First-principles data

Tl4Al3Ge3O12Cl (P-43n) / r²SCAN, from the elastic constants / longitudinal elastic wave velocity of the polycrystalline aggregate 4.55 km s⁻¹ / polycrystalline transverse sound velocity 2.20 km s⁻¹ / Debye characteristic temperature from elastic data 275 K
Hg2SO4 (P2/c) / the Bethe-Salpeter equation (on r²SCAN's bands) / total oscillator strength of the lowest bright exciton 2.39 per nm³ / E(S_1) − E(T_1) 471.3 meV / f_osc (first bright exciton, optimal polarization) 7.2 per nm³ / lowest singlet exciton binding energy from the Bethe–Salpeter equation 0.511 eV / energy of the first bright exciton relative to the lowest singlet exciton 169 meV
AgSb5Te4 (R-3m) / r²SCAN+rVV10 / mass density 6.99 g/cm3 / energy relative to competing phases 77 meV per atom / cohesive energy of the solid 2.73 eV/atom / density of states at the Fermi level 0.50 per eV per atom
B2 ScPt (Pm-3m) / anisotropic Eliashberg theory in PBEsol / anisotropic Eliashberg T_c 3.1 K